* FeCo2Ni in P4/mmm, (110) surface, 6.9 Å film: DFT-LDA density of states within about 0.2 eV of the Fermi energy 1.317 states/eV per atom, spin polarization near the Fermi level -62.71 %, largest on-site spin moment 2.918 Bohr magnetons
* fluorite-type cobalt disilicide (111), d<sub>slab</sub> = 18.4 Å: GGA-PBEsol density of states within about 0.2 eV of the Fermi energy 0.476 states/eV per atom
* rhombohedral NiMn (10-10) in R-3m, #166, d<sub>slab</sub> = 3.5 Å: r²SCAN (remark: doubtful) density of states within about 0.2 eV of the Fermi energy 1.870 states/eV per atom
* tetragonal YPd<sub>2</sub>Sb<sub>2</sub> in P4/nmm, #129: r²SCAN+rVV10 density of states within about 0.2 eV of the Fermi energy 0.503 states/eV per atom
* IrCoSi4 in P4/mmm: GGA-PBE density of states within about 0.2 eV of the Fermi energy 0.352 states/eV per atom
* monoclinic Pt<sub>3</sub>Ge (010) in C2/m, #12, d<sub>slab</sub> = 3.9 Å: GGA-PBE density of states within about 0.2 eV of the Fermi energy 0.799 states/eV per atom
* orthorhombic TiPtSi<sub>2</sub> (100) in Pmn2<sub>1</sub>, #31, d<sub>slab</sub> = 4.0 Å: GGA-PBEsol density of states within about 0.2 eV of the Fermi energy 0.613 states/eV per atom
* tetragonal RuNiAl<sub>2</sub> (110) in P4/mmm, #123, d<sub>slab</sub> = 6.3 Å: GGA-PBEsol density of states within about 0.2 eV of the Fermi energy 0.487 states/eV per atom
* hexagonal MoP (molybdenum phosphide) in P-6m2, #187, (11-20) surface plane, d<sub>slab</sub> = 9.7 Å: GGA-PBEsol density of states within about 0.2 eV of the Fermi energy 0.898 states/eV per atom
* hexagonal TaNbC<sub>2</sub> (11-20) in P-6m2, #187, d<sub>slab</sub> = 3.7 Å: r²SCAN density of states within about 0.2 eV of the Fermi energy 0.269 states/eV per atom
* trigonal HfSeTe in P3m1, #156: DFT-LDA density of states within about 0.2 eV of the Fermi energy 0.234 states/eV per atom, Fermi-surface average of v<sub>F</sub> 4.294 10⁵ m/s
* HfZrN2 in P-6m2: GGA-PBE density of states within about 0.2 eV of the Fermi energy 0.270 states/eV per atom, Hill-averaged shear modulus G<sub>H</sub> 151.7 GPa, E<sub>Hill</sub> 379.6 GPa, elastic modulus C<sub>11</sub> 494.6 GPa, elastic modulus C<sub>12</sub> 143.3 GPa, elastic modulus C<sub>13</sub> 120.0 GPa
* cubic ZrGe (zirconium monogermanide) in Fm-3m, #225: r²SCAN density of states within about 0.2 eV of the Fermi energy 0.214 states/eV per atom, Fermi-surface average of v<sub>F</sub> 5.117 10⁵ m/s
* orthorhombic HfSi<sub>2</sub> (hafnium disilicide) in Fddd, #70: GGA-PBE density of states within about 0.2 eV of the Fermi energy 0.304 states/eV per atom
* Ni2GeSi in P21, (100) surface, 9.3 Å film: PW91 density of states within about 0.2 eV of the Fermi energy 0.418 states/eV per atom
* hexagonal GaSe (gallium(II) selenide) in P6<sub>3</sub>/mmc, #194, (10-10) surface plane, d<sub>slab</sub> = 9.8 Å: revPBE+D3(BJ) density of states within about 0.2 eV of the Fermi energy 0.296 states/eV per atom